DFT results

r2SCAN+rVV10 run on 2H-copper scandium oxide (space group P6₃/mmc, no. 194) finished: net spin moment = 0.00 Bohr magnetons per atom